At the LAK on r2SCAN geometries level, an In atom (bonded to 6 O; 3.96 Å from the defect) at an O vacancy (charge 0; the missing O was bonded to 2 Ga and 1 Zn; nearest metals Ga at 1.6 Å, Ga at 1.6 Å, Zn at 2.0 Å, Zn at 3.8 Å and In at 3.8 Å) in amorphous InGaZnO4 (a-InGaZnO4) (remark: such values missed their lab check, which had only other elements; a learned potential made the glass) shows a quadrupole coupling C_Q of ¹¹⁵In of -260 MHz.
According to HSE06 ΔSCF on r2SCAN+rVV10 geometries, a Hf atom (bonded to 4 N, and to 2 O of the surface) of intact adsorbed Hf(NMe2)4 on bare, unpassivated (-111) surface of the monoclinic polymorph of HfO2 (coverage 0.76 per nm²) (remark: its lab check passed, but had no case like this; its calibration, in a metal, may not carry over; less sure for a transition metal in a compound) has a core-level Hf 4f7/2 binding energy (from the vacuum level of the adsorbate-free surface, calibrated to one measured line) of 20.56 eV.
At the DFT-r2SCAN level, N on O's site in amorphous In-Ga-Zn oxide (In:Ga:Zn = 3:1:2) (at an O site originally bonded to In at 2.07 Å, In at 2.13 Å, In at 2.15 Å) (remark: a learned potential made the glass; not checked against measurements, and a related check on crystals missed; a single hole may be bound too weakly; one site in one model; in a larger cell the conduction band may take its electrons) shows a transition level below conduction band (0/-1) of -0.53 eV and a transition level above valence band (0/-1) of 1.75 eV.
At the r2SCAN+rVV10 level, AsH3 adsorbed on Ru(0001), with a full layer of H in fcc hollows (coverage 0.99 per nm², intact) (remark: not checked against measurements) shows an adsorption energy (negative if bound) of -0.27 eV.